Simulation summary

| formula | space group | system | method | result |
|---|---|---|---|---|
| Al3NiAg2 | P4/mmm, #123 | - | HSE06 hybrid DFT | incompressibility 109 GPa |
| ordered In0.75Al0.25Sb | Pm, #6 | - | HISS | average volume per atom 32.9 Å^3/atom |
| WC-type molybdenum monophosphide | - | uniaxial [1-100] strain of +2.4%, laterally clamped | DFT-LDA | N(E) within ~0.2 eV of EF 0.441 states/eV per atom; mean magnitude of the group velocity on the Fermi surface 5.657 10⁵ m/s; E_strain 9.395 meV per atom; applied uniaxial stress (σ > 0 for tension) 8.584 GPa |
| Sr2OI2 | Ibam | - | DSH | calculated band gap 5.61 eV |
| MoHf2N | Immm, #71 | - | HSE06 hybrid DFT | E_form -0.63 eV/atom |
| W3Ta | P4/mmm, #123 | - | HISS | average volume per atom 16.2 Å^3/atom |
| YInSc2Te2 | P4mm | - | DFT (PBEsol) | average volume per atom 25.4 Å^3/atom |
| ordered Ba0.5Sr0.5Mg2InGa | Amm2, #38 | - | HISS | calculated band gap 0.00 eV |